DFT results

r2SCAN with HSE06 band edges predicts that Cr in an interstitial position in cubic zinc selenide (growth conditions chosen to minimise the dopant's formation energy, Cr chemical potential 0 eV referenced to the element) (remark: a lower state may be missing; an unsure finite-size correction; not checked against measurements) has an E$_{f}$(q = +3, E$_{F}$ = E$_{VBM}$) of -0.13 eV.
r2SCAN+rVV10//rev-vdW-DF2 predicts that the reaction B2* → 2 B* on Ru/Si-terminated CsCl-type RuSi(110) (remark: not checked against measurements) has a ΔE of reaction with adsorbates at infinite separation of 0.40 eV.